Calculated properties

* TiMo5Si4 [P4/mmm]: DFT (PBEsol) formation energy -0.21 eV/atom
* LuScNb2O8 [Cm]: HSE06 hybrid DFT formation energy -3.21 eV/atom
* Zr2MoRh [Fm-3m]: PET-OMAD-S (machine-learned potential) formation energy -0.41 eV/atom
* ordered ZnSe0.8Te0.2 [C2/m]: DFT-LDA formation energy -0.37 eV/atom
* ordered NbTaGe0.5Si0.5 [P4mm]: HSE06 hybrid DFT formation energy -0.48 eV/atom
* Cs2CaCd2Te4 [C2/m]: r²SCAN+D3(BJ)-ATM formation energy -1.18 eV/atom
* BeCdGeTe4 [I-4]: HSE06 hybrid DFT formation energy -0.32 eV/atom
* HfTa3Pd2Si4 [Cm]: BEEF-vdW formation energy -0.61 eV/atom
* ordered Hf0.5Zr0.5O2 [P21/m]: DFT-LDA formation energy -3.87 eV/atom
* HfCuGe [P63/mmc]: DFT (PBEsol) formation energy -0.51 eV/atom
* Cd2Hg5Te7 [R3m]: DFT-LDA (remark: doubtful: it includes the strain energy of another functional's geometry) formation energy -0.19 eV/atom
* AlNi3Pt4 [I4/mmm]: HSE06 hybrid DFT formation energy -0.62 eV/atom
* Ga3PAs2 [Cmc21]: DFT-LDA (remark: doubtful: it includes the strain energy of another functional's geometry) formation energy -0.33 eV/atom
* Pb2ZnS3 [C2/m]: HSE06 hybrid DFT formation energy -0.54 eV/atom
* Ti4RuPd [P4/mmm]: PET-OMat-S (machine-learned potential) formation energy -0.48 eV/atom
* Ba2SrBr6 [P-62m]: r2SCAN meta-GGA formation energy -2.63 eV/atom
* Ba2NiAuAs2 [P-6m2]: PET-OMat-S (machine-learned potential) formation energy -0.77 eV/atom
* Li2TiTeO6 [Fm-3m]: DFT-LDA (remark: doubtful: it includes the strain energy of another functional's geometry) formation energy -2.09 eV/atom
* LaPd2Al [R-3m]: RPA@r²SCAN formation energy -0.87 eV/atom
* Ba2CaO3 [C2/c]: r²SCAN+D3(BJ) (remark: doubtful: it includes the strain energy of another functional's geometry) formation energy -2.83 eV/atom
* ZrZnSi [P-6m2]: r2SCAN meta-GGA formation energy -0.59 eV/atom
* ZrSnSe2Te2 [C2/m]: HSE06 hybrid DFT (remark: doubtful: it includes the strain energy of another functional's geometry) formation energy -0.72 eV/atom
* Cu2HfSTe2 [C2/m]: DFT (PBEsol) formation energy -0.62 eV/atom
* ZnTaNO2 [I4/mcm]: DFT (PBEsol) formation energy -1.41 eV/atom
* Hf2PdCu3 [P4mm]: r2SCAN meta-GGA formation energy -0.33 eV/atom
* Ti4NiAg [Cmmm]: HSE06 hybrid DFT formation energy -0.09 eV/atom
* Pd4Al3Ga [Im-3m]: HSE06 hybrid DFT formation energy -0.97 eV/atom
* ordered Ga1.5Al0.5NSb [R3m]: r²SCAN+rVV10 formation energy 0.07 eV/atom
* TiSnPtS6 [R3]: vdW-DF-C09 formation energy -0.88 eV/atom
* CsRbGeBr3Cl [I4mm]: PET-MAD-S 1.6 (machine-learned potential) formation energy -1.58 eV/atom
* Mg5ZnO6 [P-3m1]: rSCAN (remark: doubtful: it includes the strain energy of another functional's geometry) formation energy -2.81 eV/atom
* BeGeSb2 [I-42d]: r2SCAN meta-GGA formation energy 0.00 eV/atom